With DD-RSH-CAM, we obtain for a Pt-for-Sb substitution in orthorhombic antimony(III) selenide in Pnma (Wyckoff position 4c, coordinated by 6 Se at an average distance of 2.95 Å) a d_min(Pt–Se), q = +3 of 2.44 angstrom, a Pt dopant offset from the lattice site at q = +3 of 0.64 angstrom, a d_min(Pt–Se), q = -1 of 2.43 angstrom, a Pt dopant offset from the lattice site at q = -1 of 1.10 angstrom, a d_min(Pt–Se), q = -3 of 2.43 angstrom and a Pt dopant offset from the lattice site at q = -3 of 1.84 angstrom.
Calculations on a Pt-for-Zn substitution in MgZn3Se4 in P-43m (atomically ordered alloy) with DD-RSH-CAM yield a d_min(Pt–Se), q = -2 of 2.40 angstrom and a Pt dopant offset from the lattice site at q = -2 of 1.09 angstrom.